Simulation summary

## reaction Rh(EtCp)(cod)* → Rh(EtCp)* + cod* on Rh(111) precovered with 5.7 NH per nm², 1.57 nm² cell, cod: 1,5-cyclooctadiene
rev-vdW-DF2 results
remark: this method missed its lab check on clean surfaces' barriers; the barrier may be too high, as the path starts above the reactants' lowest state; DFT didn't follow the whole path; it binds differently on the clean surface; the clean surface's value is doubtful
coverage-induced shift of the transition-state energy from its clean-surface value, both relative to the gas phase: 1.68 eV

## Ru(acac)3* → Ru(CH₃C(O)CHC(CH₂)O)(acac)2* + H* on B-modified Ru(101̄5) (B coverage 10.6 nm⁻²), 1.69 nm² cell, acac: acetylacetonate
r2SCAN+rVV10//rev-vdW-DF2 results
remark: the same calculation in rev-vdW-DF2 missed its lab check on clean surfaces' barriers; the surface itself rearranges; the search may have missed a lower arrangement of the layer; it binds differently on the clean surface
coverage-induced shift of the transition-state energy from its clean-surface value, both relative to the gas phase: 2.78 eV

## the reaction HCOOH* → HCOO* + H* on Mo(110) precovered with 4.5 N(CH3)2 per nm², 1.12 nm² cell
optB88-vdW//rev-vdW-DF2 results
remark: the same calculation in rev-vdW-DF2 missed its lab check on clean surfaces' barriers; the barrier may be too high, as the path starts above the reactants' lowest state; the layer rearranges into a higher form than its reference, and a lower one may exist
coverage-induced shift of the transition-state energy from its clean-surface value, both relative to the gas phase: 0.40 eV

## reaction Ir(C2H4)2(acac)* → Ir(C2H4)(acac)* + C2H4* on Ir(211) precovered with 5.5 H per nm², 1.82 nm² cell, acac: acetylacetonate
optB88-vdW//rev-vdW-DF2 results
remark: the same calculation in rev-vdW-DF2 missed its lab check on clean surfaces' barriers; DFT didn't follow the whole path; the clean surface's value is doubtful
coverage-induced shift of the transition-state energy from its clean-surface value, both relative to the gas phase: 1.15 eV

## reaction Ni(iPr-dad)2* → Ni(iPr-dad)* + iPr-dad* on Ni/Si-terminated NiSi(111) precovered with 2.6 H per nm², 1.54 nm² cell, iPr-dad: 1,4-diisopropyl-1,4-diazabutadiene
optB88-vdW//rev-vdW-DF2 results
remark: the same calculation in rev-vdW-DF2 missed its lab check on clean surfaces' barriers; the layer rearranges into a higher form than its reference, and a lower one may exist; the clean surface's value is doubtful; DFT didn't follow the whole path; the saddle is mainly another motion than the bond's breaking; it binds differently on the clean surface
coverage-induced shift of the transition-state energy from its clean-surface value, both relative to the gas phase: 1.13 eV